Calculated properties

With rev-vdW-DF2, we obtain for the ligand-dissociation step Ru(cyclo[C(CHCH3)CHCHCHCH])* ⟶ Ru* + cyclo[C(CHCH3)CHCHCHCH]* at the Ru(0001) surface (remark: this method missed its lab check; the barrier may be too low, as DFT didn't follow the whole path) an activation barrier from the adsorbed reactant of 0.45 eV.
Calculations on Si-terminated CaF2-type NiSi2(111) with randomly deposited, annealed Cl at a coverage of 4.0 atoms nm⁻² (2 samples averaged, outermost atomic plane 0.78 Å from the next (Ni) plane at cleavage, simulation cell area 151 Å²) with r2SCAN (remark: the samples are probably one ordered structure) yield a mean Si-Cl bond length between added atoms and the substrate of 2.07 Å.
Calculations on a full inhibitor layer of 1,3-dimethylimidazol-2-ylidene (bound by IMe → IMe*) on amorphous Al2O3 film surface with an areal OH density of 7.2/nm² (1.11 nm² supercell, coverage of 0.9 molecules/nm²) with transition-state theory on rev-vdW-DF2//r2SCAN+rVV10 (remark: r2SCAN+rVV10 missed its lab check on layers' densities and losses; one more molecule would fit; one patch of a glass that a learned potential made; the slab has a lower form) yield a log10 of the rate constant of molecular desorption in s⁻¹ (150 °C) of -1.6, a log10 of the rate constant of molecular desorption in s⁻¹ (250 °C) of 2.2, a log10 of the rate constant of molecular desorption in s⁻¹ (350 °C) of 4.7 and a log10 of the rate constant of molecular desorption in s⁻¹ (450 °C) of 6.5.
With r2SCAN+rVV10, we obtain for wurtzite AlN with Be on 12.5% of the cation sites and compensating vacancies on 4.17% of the N sites (no applied stress, one SQS realization with cell contents Al42Be6N46, uniformly poled (one domain)) (remark: not checked against measurements) an elastic constant C11 of 368 GPa, an elastic constant C12 of 132 GPa, an elastic constant C13 of 103 GPa, an elastic constant C33 of 345 GPa and an elastic constant C44 of 110 GPa.
With r2SCAN+rVV10, we obtain for the reaction Cu* + Cl* + CH4(g) → Cu(CH3)* + HCl(g) at a top Cu atom (originally bonded to 4 Cl) on CuCl2(001) (surface area of 1.67 nm² per cell) (remark: not checked against measurements; a lower magnetic state may exist; a state may be metastable; an electron also moves, which the equation doesn't show; its electronic state is in doubt) a reaction energy of the ligand's uptake of 1.77 eV.
Calculations on (001)-oriented polar orthorhombic Hf0.5Zr0.5O2 (space group Pca2_1) between short-circuited nitrogen-terminated MoN(0001) electrodes (8-cation-layer film, cation-ordered, MoN electrodes (NiAs structure) strained to the film's lattice, monodomain, sharp interfaces, polarization referenced to the cubic fluorite phase) with r2SCAN+rVV10 (remark: the same calculation in HSE06 missed its lab check; the electrode is strained by up to 8.1%; an electrode reconstructed) yield an electron barrier (interface that the polarization points away from) of 2.63 eV, an electron barrier (interface that the polarization points toward) of 2.98 eV, a hole barrier (interface that the polarization points away from) of 2.00 eV and a hole barrier (interface that the polarization points toward) of 1.65 eV.
Calculations on the (101) surface of Al3Ti (I4/mmm) (outer planes as cut: Al/Al/Al/Ti at depths of 0.0/0.9/1.8/2.6 Å, axes: 3.8 × 3.8 × 8.6 Å) with rev-vdW-DF2 (remark: not checked against measurements) yield a work function of 4.69 eV.
With r2SCAN+rVV10 on rev-vdW-DF2 geometries, we obtain for Ag single atom on a free-standing 1H-TaS2 monolayer with a single O-for-S substitution in the top S layer (remark: this method missed its lab check; noisy, as this method makes the sheet falsely magnetic) a binding energy (at its deepest site, against the free atom, positive if bound) of 2.27 eV, an energy relative to the free atom (at the transition state for passing through) of 1.81 eV, an energy relative to an adatom on the pristine sheet (at its deepest site) of -0.20 eV and an energy relative to an adatom on the pristine sheet (at the transition state for passing through) of 3.88 eV.
Calculations on a slab model of the antipolar orthorhombic Pbca Hf0.5Zr0.5O2 (100) surface (free-standing, 6 cation layers) (indices based on a 10.0 × 5.2 × 5.1 Å unit cell, alternating Hf/Zr layers, 2 NH substituted for O per 27 Å² on each side) with r2SCAN+rVV10 (remark: not checked against measurements) yield an effective coordination number in cation layer 1 (counted from the surface, mean of both faces) of 5.6, an effective coordination number in cation layer 2 (counted from the surface, mean of both faces) of 6.7 and an effective coordination number in cation layer 3 (counted from the surface, mean of both faces) of 6.9.
With r2SCAN, we obtain for Er on the In site in bixbyite diindium trioxide (Ia-3) (substitutional on Wyckoff letter d (multiplicity 24), surrounded by 6 oxygen atoms averaging 2.19 Å away) a distance from the Er atom to its nearest neighbour, O (charge 0) of 2.18 Å and a displacement of the Er atom from the lattice site (charge 0) of 0.00 Å.
With rev-vdW-DF2, we obtain for BH/Mo(110) (in-plane cell area 1.12 nm²) a work function (10.7 per nm²) of 5.40 eV, a mean Bader charge per adsorbate (10.7 per nm²) of -0.36 e, a work function (14.3 per nm²) of 5.25 eV, a mean Bader charge per adsorbate (14.3 per nm²) of -0.35 e, a work function (16.9 per nm²) of 5.17 eV and a mean Bader charge per adsorbate (16.9 per nm²) of -0.30 e.
Calculations on polar orthorhombic (Pca21) Hf0.5Zr0.5O2 with Dy on 18.8% of the cation sites and compensating vacancies on 4.69% of the O sites (stress-free, one quasi-random Hf13Zr13Dy6O61 cell) with LDA (remark: not checked against measurements; the polar phase is strongly distorted; a more distorted form of the stress-free polar phase is lower; uncertain, as one strain is very soft) yield a Hill bulk modulus of 204 GPa and a Hill shear modulus of 81 GPa.